First-principles data

With LDA (VWN), we obtain for cubic gallium(III) antimonide (remark: doubtful: it includes the strain energy of another functional's geometry) an energy relative to the wurtzite structure of -12.28 meV/atom. With rSCAN, we obtain for layered hexagonal AlN (space group P63/mmc) an energy relative to the wurtzite structure of 116.8 meV/atom.